- Ge(110) with a full layer of H, one on each top Ge atom, etch step (*Ge)(*GeH)2Ge• + HCl(g) → (*Ge)(*GeH)2GeCl + H(g) (the dangling bond taking Cl from HCl), cell area 1.36 nm²: r2SCAN+rVV10 d_Ge-Cl (new bond, product) 2.21 angstrom